Computed values

Within PBE0-D3(BJ)/SMD//B3LYP-D4, the aqueous cleavage of the Ge-H bond of GeH(GeH3)2-H (a cluster model of germanium) by HF with H3O⁺ (3 further explicit waters, etchant at 1 mol/L, its parts already together, direct path with no adduct) (remark: this method missed its lab check; the change with temperature is unreliable; ωB97M-V's barriers for Ge and SiGe are far above those from measured etch rates) is found to have a log10 of the Eyring rate per bond in s⁻¹ (80 °C, 1 mol/L of preassociated etchant) of -7.8.
Within harmonic transition-state theory on RPBE//rev-vdW-DF2, the reaction Rh(acac)(cod)* → Rh(acac)* + cod* on Rh(111) precovered with 2.5 CH3 per nm² (1.57 nm² cell, acac: acetylacetonate, cod: 1,5-cyclooctadiene) (remark: the search may have missed a lower arrangement of the layer; DFT didn't follow the whole path; may be too fast, as any rise to the separated fragments isn't counted) is found to have a log10 of the reaction probability per collision from the gas (300 °C, if the layer doesn't block it) of -25.2.
The v(Sc) defect in bixbyite scandia (charge -3, on the Sc site with 6 O at 2.12 Å, atom: Sc with 6 O at 1.99 to 2.23 Å, 3.2 Å from the defect) was studied in r2SCAN, where its Bader charge of Sc (ground state) equals 2.06 e and its change in the Bader charge of Sc (from the perfect crystal) equals -0.01 e.
a single adatom of Mo on the Ir(111) substrate capped with one pseudomorphic Rh layer was studied in transition-state theory on RPBE with r2SCAN+rVV10's prefactor (remark: not checked against measurements; the added element's arrangement is assumed), where its rate per path of hopping in the easiest direction (25 °C) equals 37000 s⁻¹, its rate per path of hopping in the easiest direction (100 °C) equals 1.5e+06 s⁻¹, its rate per path of hopping in the easiest direction (250 °C) equals 9.8e+07 s⁻¹ and its rate per path of hopping in the easiest direction (400 °C) equals 1e+09 s⁻¹.
Within r2SCAN+rVV10, (Ca, Zr)-codoped w-AlN with Ca on 16.7% and Zr on 16.7% of cation sites ((0001) film at +3% biaxial strain, one quasi-random Al32Ca8Zr8N48 cell) is found to have a density of 3.582 g/cm³, an effective polar phonon frequency (perpendicular to c) of 522 cm-1 and an effective polar phonon frequency (along c) of 441 cm-1.
Within rev-vdW-DF2, W(CO)6 on unpassivated, bare Co(0001) (coverage 1.19 per nm², intact) (remark: at best metastable, as a reacted form is lower in r2SCAN+rVV10) is found to have a shortest bond from adsorbate C to surface Co of 1.82 Å.
Within B2GP-PLYP-D3(BJ)//ωB97X-D3(BJ), the gas-phase dissociative electron attachment e⁻ + InH(OtBu) → InH + OtBu⁻ (remark: not checked against measurements) is found to have a thermochemical threshold energy at 0 K of 0.18 eV.
Within HSE06, iron atom replacing tungsten next to a missing selenium atom in a free-standing 2H-WSe2 monolayer (remark: a hybrid suits the metal reservoir poorly; a lower bound, as the guest's own compounds aren't counted; not checked against measurements) is found to have a formation energy when neutral (W-rich, with Fe from bcc Fe) of 3.72 eV and a formation energy when neutral (Se-rich, with Fe from bcc Fe) of 2.74 eV.
Within PBE0-D3(BJ), gaseous TiF is found to have a dipole moment of 2.92 D, a HOMO energy of -5.05 eV, a calculated HOMO-LUMO gap of 3.36 eV, a zero-point energy of 4.0 kJ/mol, a standard entropy at 298 K of 239 J/(mol K) and a harmonic wavenumber of the strongest infrared band of 667 cm-1.
thermal ALD of TiSi2 on Si-terminated C54-TiSi2(111) from TiCpCl3, then SiH3CH3 (doses: 10 Pa for 2 s then 100 Pa for 10 s, with 5 s purges) was studied in a mean-field microkinetic model on rev-vdW-DF2 (worse than guessing on published processes) (remark: this model missed its lab check; the model has no sink for the precursor's carbon, so any that stays limits growth; saturation is unsure, as dense layers rebuild the surface; no growth of TiSi2, with solid C favoured; that may be false, as this functional puts deposition too far uphill; not yet steady), where its net Si growth per cycle (400 °C) equals 0.012 atoms/nm² and its net Ti growth per cycle (400 °C) equals 0.0060 atoms/nm².
Within r2SCAN+rVV10, SOCl2 adsorbed on bare monoclinic ZrO2(-111) (coverage 0.75 per nm², reacted: split into SOCl (on O and Zr) and Cl (on Zr), 1 S-Cl bond opened) (remark: not checked against measurements; other products may be lower) is found to have a reactive adsorption energy from the gas (negative if exothermic) of -3.22 eV.
Within r2SCAN-D4//ωB97X-D3(BJ), the gas-phase dissociative ionization e⁻ + SiF3(SMe) → SiF2(SMe)⁺ + F + 2 e⁻ (remark: not checked against measurements) is found to have a thermochemical threshold energy at 0 K of 14.32 eV.
An O atom (bonded to 2 In and 2 Zn; 2.74 Å from the defect) at an O vacancy (charge +2; the missing O was bonded to 3 In and 2 Zn; nearest metals In at 2.5 Å, In at 2.5 Å, Zn at 2.5 Å, In at 2.6 Å and Zn at 2.7 Å) in amorphous In-Zn oxide (In:Zn = 1:5) was studied in r2SCAN (remark: not checked against measurements; a learned potential made the glass; without the cell's charged background, about 0.2 eV higher per unit of positive charge; with the core hole its sign may differ), where its initial-state O 1s binding-energy shift (relative to its element's mean in the defect-free film) equals 0.04 eV and its initial-state O 1s binding-energy shift (relative to the same atom without the defect) equals 0.38 eV.
Within ωB97M-V//ωB97X-D3(BJ), the gas-phase dissociation OsO4⁺ → OsO3⁺ + O (remark: not checked against measurements; the double hybrid and the other functionals disagree) is found to have a dissociation energy at 0 K of 3.03 eV.
the 180° DW parallel to (11-20) in R3c LiNb0.864Ta0.136O3 (the Y wall, one random arrangement of 220 sites) was studied in r2SCAN+rVV10, where its mean bond length of Li (inside a domain) equals 2.133 Å, its mean bond length of Nb (inside a domain) equals 2.002 Å, its mean bond length of Ta (inside a domain) equals 1.996 Å, its mean bond length of Li (at the wall) equals 2.147 Å, its mean bond length of Nb (at the wall) equals 1.991 Å and its mean bond length of Ta (at the wall) equals 1.986 Å.
Within rev-vdW-DF2 on r2SCAN+rVV10 geometries, one Mo atom on free-standing monolayer h-BN with a 21.8° tilt boundary of pentagons and heptagons, with N-N bonds (remark: not checked against measurements; the highest hop lies on one face, not in the crossing) is found to have a barrier to pass through the sheet from its deepest site of 2.50 eV.